First-principles data

When gaseous MgH(OEt)⁻ (doublet, anion of: ethoxohydridomagnesium) is calculated with ωB97X-D3(BJ), the zero-point energy is 1.991 eV.
We ran DFT-r2SCAN on an O atom (bonded to 2 Ga and 1 Zn; to 2 Ga and 2 Zn without the defect; 3.94 Å from the defect) at an O vacancy (charge +2; the missing O was bonded to 1 In, 1 Ga and 1 Zn; nearest metals In at 2.2 Å, Ga at 2.5 Å, Zn at 2.7 Å, Zn at 3.0 Å and Ga at 3.8 Å) in In-Ga-Zn oxide (amorphous, 1:3:2 metal atomic ratio) (remark: not checked against measurements; a learned potential made the glass; includes a lasting rearrangement of the glass; without the cell's charged background, about 0.2 eV higher per unit of positive charge; with the core hole its sign may differ) and found that its initial-state O 1s binding-energy shift (relative to its element's mean in the defect-free film) is -0.30 eV and its initial-state O 1s binding-energy shift (relative to the same atom without the defect) is -0.60 eV.
We ran HISS on O-deficient site (V_O) with 2 H added, close to the a-SiO$_{2}$/a-InGaZnO$_{4}$ interface (1.3 Å from interface 1 on the amorphous InGaZnO$_{4}$ side) (remark: one site in one model; shallow levels aren't counted; the passivant doesn't stay bonded at the defect; includes a wider rearrangement of the stack) and found that its stable charge with the Fermi level at the VBM of amorphous InGaZnO4 is 4 e and its stable charge with the Fermi level at the CBM of amorphous InGaZnO4 is 2 e.
When Cs_i in a-SiN:H ([H] = 20 at.%) (Fermi energy at midgap) is calculated with HSE06 on r²SCAN geometries (remark: not checked against measurements; the glass is a bond-switching model; the guest binds to a flaw of the glass in some cells), the most stable charge state is 1 e.
We ran DFT-r2SCAN on Sb on the Si site at the (113) twin boundary in C54 TiSi$_{2}$ (0.72 nm² of boundary area per solute atom, cell axes in order of increasing length a, b, c) (remark: not checked against measurements) and found that its segregation energy from a substitutional site in bulk TiSi2 (negative if bound) (most stable site) is -0.84 eV.
When an O atom (bonded to 1 Ga and 3 Zn at 1.88 to 2.09 Å) in InGaZnO$_{4}$ (amorphous, quench rate = 3 K/ps) (no defects, quench #8) is calculated with r²SCAN with semicore states (remark: such values missed their lab check; a learned potential made the glass), the quadrupole coupling C_Q of ¹⁷O is 1.93 MHz.
We ran PBE0-D3(BJ)//ωB97X-D3(BJ) on gaseous Al(CH2tBu)Cl2 (name: dichloro(neopentyl)aluminium) and found that its vertical ionization energy is 9.85 eV and its adiabatic ionization energy is 8.97 eV.
We ran RPBE//r²SCAN+rVV10 on the ligand transfer F* + SiHCl(CH3)2 → Cl* + SiHF(CH3)2, which hands Cl to a top Hf atom (originally bonded to 5 F and 3 O) on fluorinated monoclinic HfO2(-111), with 18.3 F per nm² (1.31 nm² cell) (remark: not checked against measurements; the starting site has a lower form; the surface is metastable, as it has a lower form) and found that its adsorption energy before reaction (negative if bound) is 0.37 eV and its reaction energy (from the separated reactants to the adsorbed products, before desorption) is 2.00 eV.
We ran ωB97M-V//ωB97X-D3(BJ) on the gas-phase dissociative ionization e⁻ + Ti(MeCp)Cl3 → TiCl3⁺ + MeCp + 2 e⁻ (remark: not checked against measurements) and found that its thermochemical threshold energy at 0 K is 12.16 eV.
We ran CCSD(T)//PBE0-D3(BJ) on the gas-phase reaction GaH2(SH) → GaH2 + SH (remark: not checked against measurements) and found that its bond dissociation enthalpy at 298 K is 370.2 kJ/mol.
When CaIn in #221 (crystal structure from r2SCAN) is calculated with r²SCAN + SOC + Boltzmann transport with a constant relaxation time (remark: the same calculation in r2SCAN missed its lab check on Hall coefficients for a constant mean free path; the lattice has imaginary phonons at 295 K in one or more functionals; the mean Hall coefficient's sign depends on the scattering that is assumed), the ordinary weak-field Hall coefficient at 295 K (negative if electron-like) is -0.173 ×10⁻¹⁰ m³/C.
We ran r²SCAN+rVV10 on rescaled rev-vdW-DF2 geometries on a substitutional boron impurity on a host site 0.7 Å below the stepped (211) face of iridium (boron relaxes away from the ideal site) (remark: the same calculation in rev-vdW-DF2 missed its lab check on pure metals) and found that its substitution energy (B taken from gaseous BH3 minus 3/2 H2, Ir returned to solid Ir) is -0.38 eV and its segregation energy (from the like site 4.6 Å deep, negative if this site is favored) is -1.02 eV.
We ran DFT-PBEsol on cobalt disilicide in #225 (cubic fluorite, shear plane (001), shear direction [100], all other σ$_{ij}$ = 0) (remark: not checked against measurements; in r2SCAN an instability sets in before the peak) and found that its engineering shear strain at the peak stress is 27.1 %.
We ran ωB97M-V//ωB97X-D3(BJ) on the gas-phase dissociation Si(vinyl)F2⁻ → Si(vinyl)F⁻ + F (remark: not checked against measurements) and found that its dissociation energy at 0 K is 6.12 eV.
We ran DFT-PBEsol on gallium monoarsenide in #216 (sheared along [11$\bar{2}$] on the (111) plane with hydrostatic pressure held at 8 GPa, remaining stresses relaxed, stress and strain referenced to the hydrostatically compressed crystal) and found that its true shear stress (at 21% shear strain) is 4.15 GPa, its true shear stress (at 24.5% shear strain) is 4.09 GPa and its true shear stress (at 28% shear strain) is 3.94 GPa.
We ran dielectric-dependent range-separated hybrid r²SCAN on Sb substitutional at the W site of freestanding single-layer 2H-WS$_{2}$ (remark: such values missed their lab check) and found that its transition level above valence band (+1/0) is 0.46 eV, its transition level below conduction band (+1/0) is 2.47 eV, its transition level relative to the vacuum level (+1/0) is -5.97 eV, its transition level above valence band (0/-1) is 1.38 eV, its transition level below conduction band (0/-1) is 1.55 eV and its transition level relative to the vacuum level (0/-1) is -5.05 eV.